DFT results

Formula; Space group; Functional; Remark; Result
Br4 I1 Pd1; P-1; hybrid DFT (HSE06); -; "maximum absolute local magnetic moment on Pd (atomic-sphere integration) 0.51 μB; maximum absolute local magnetic moment on Br (atomic-sphere integration) 0.17 μB"
Ni4 Rh1 Ti1; F-43m; DFT (r2SCAN); -; "Curie temperature T_C 289 K; magnetic transition temperature from mean-field theory (MFT) 363 K; T_CW 197 K; total magnon bandwidth W_mag 571 meV"
Ce3 K4 Pu1 Se8; R-3m; hybrid DFT (HSE06); -; computed E_g 2.7 eV
Au1 Cu1 Mg1 O4; Imma; DFT (r2SCAN); elastically unstable; "stiffness matrix element C11 242 GPa; stiffness matrix element C12 93.8 GPa; stiffness matrix element C13 49.0 GPa; stiffness matrix element C22 266 GPa; stiffness matrix element C23 61.3 GPa; stiffness matrix element C33 50.3 GPa"
Cu1 Pt2 Sr2; Immm; DFT (r2SCAN); -; "stiffness matrix element C44 24.5 GPa; stiffness matrix element C55 22.8 GPa; stiffness matrix element C66 47.7 GPa"
Mo1 Nb1 Ta2; F-43m; DFT (r2SCAN); -; "imaginary part of the dielectric constant due to interband transitions at 0.5 eV 48; imaginary part of the dielectric constant due to interband transitions at 0.75 eV 18; imaginary part of the dielectric constant due to interband transitions at 1 eV 8.9; imaginary part of the dielectric constant due to interband transitions at 1.25 eV 10; imaginary part of the dielectric constant due to interband transitions at 1.5 eV 15; imaginary part of the dielectric constant due to interband transitions at 2 eV 18"
CuSbTe; Pnma; r²SCAN+rVV10; -; "Cu 3d electron count per atom (filled states) 9.8; occupied Cu 3d band center relative to the Fermi level -3.10 eV; Sb 5s electron count per atom (filled states) 1.8; occupied Sb 5s band center relative to the Fermi level -10.12 eV; Sb 5p electron count per atom (filled states) 3.2; occupied Sb 5p band center relative to the Fermi level -4.02 eV"
As3 Rh6 Sc1 Si1; P-6m2; DFT (r2SCAN); -; "main component V_zz of the EFG tensor at As -6.09 ×10²¹ V/m²; quadrupole asymmetry parameter for arsenic 0.96; magnitude of the As quadrupole coupling constant 45.8 MHz; highest-frequency As NQR line 26.2 MHz"
Mn1 Nd4 O1 Se6; P6_3mc; DFT (r2SCAN); -; mean Mn spin magnetic moment including the spin polarization it induces 5 μB
Ag1 Pt4 Se8; F-43m; DFT (r2SCAN); -; density of states at the Fermi level with spin-orbit coupling 0.44 per eV per atom
Cu1 Ge2 Y3; Pnma; DFT (r2SCAN); -; "average QTAIM atomic volume of Y 17.6 Å3; average QTAIM atomic volume of Cu 20.6 Å3; average QTAIM atomic volume of Ge 31.7 Å3"
ordered Ba0.5Sr0.5CuAs2; Amm2; DFT (r2SCAN); -; "imaginary part of the dielectric constant due to interband transitions at 0.5 eV 29; imaginary part of the dielectric constant due to interband transitions at 0.75 eV 13; imaginary part of the dielectric constant due to interband transitions at 1 eV 8.6; imaginary part of the dielectric constant due to interband transitions at 1.25 eV 5.8; imaginary part of the dielectric constant due to interband transitions at 1.5 eV 6.2; imaginary part of the dielectric constant due to interband transitions at 2 eV 7.1"
BaSr2WN4; Pmn21; DFT (r2SCAN); -; "electron effective mass along [001] 0.67 m_0; a-axis electron effective mass 0.80 m_0; electron effective mass m_e* along the b direction 1.3 m_0"
Li1 Se4 Tl2 U1; P2/m; r²SCAN+rVV10; -; "main component V_zz of the EFG tensor at Li 0.012 ×10²¹ V/m²; quadrupole asymmetry parameter for lithium 0.97; magnitude of the Li quadrupole coupling constant 0.011 MHz; highest-frequency Li NQR line 0.006 MHz"
As4 Mn1 Rh3 Sr2; P-4m2; DFT (r2SCAN); -; "plasma energy ħω_p 2.93 eV; root mean square (RMS) electron velocity on the Fermi surface 3.39 ×10⁵ m/s; figure of merit ρ_0λ 21.9 ×10⁻¹⁶ Ω m²; ħω_p,min 1.58 eV; largest principal plasma frequency 3.41 eV; ρλ product along the best axis 16.5 ×10⁻¹⁶ Ω m²"
Cu2 O9 P3; Cmcm; hybrid DFT (HSE06); -; maximum absolute local magnetic moment on Cu (atomic-sphere integration) 0.42 μB